Computed values

* (110) AgGaZn surface [#107], 12.2 Å thick film: HISS workfunction 4.34 eV
* (110) AgInLaMg surface [#216], 12.9 Å thick film: r2SCAN workfunction 3.49 eV
* Mo2ReS4Se2 [#8], sheet, 2 monolayers: MS0 workfunction 4.11 eV
* (100) Au3InSb2 surface [#139], 4.0 Å thick film: PBEsol (remark: doubtful) workfunction 4.78 eV
* (110) MoNi2Zn surface [#123], 5.6 Å thick film: HSE06 workfunction 4.40 eV
* MoRu3Si2, (110) film, around 8 Å in thickness, indices relative to the ordered structure's axes, outermost Ru exchanged for Ni: PBEsol workfunction 4.62 eV
* (10-10) IrSb2Sc6 surface [#189], 13.2 Å thick film: rMS-RPBEl workfunction 3.04 eV
* (10-10) In3Sb2 surface [#164], 4.2 Å thick film: MGGAC (remark: doubtful) workfunction 4.43 eV
* (11-20) C2PSnTa4 surface [#187], 6.5 Å thick film: r2SCAN workfunction 4.25 eV
* Al5Cu2Ni2Ru, (110) film, around 8 Å in thickness, indices relative to the ordered structure's axes, outermost Al exchanged for Pt: PBEsol workfunction 5.08 eV
* AgIn5, (110) film, approximately 9 Å thick, with Cd on the outermost In sites: PBEsol workfunction 4.13 eV
* Ti2AgAl3 [Cmmm], (010) surface, 6.2 Å film: r²SCAN+SOC workfunction 4.26 eV
* (100) Al5Ni2Ta surface [#139], 9.8 Å thick film: SG4 workfunction 4.44 eV
* (100) IrLaRhSb2 surface [#129], 6.8 Å thick film: r2SCAN workfunction 4.06 eV
* (11-20) CoLa6Rh surface [#148], 10.1 Å thick film: HSE06 workfunction 2.50 eV
* (010) CoGaZr2 surface [#11], 3.7 Å thick film: r2SCAN workfunction 3.91 eV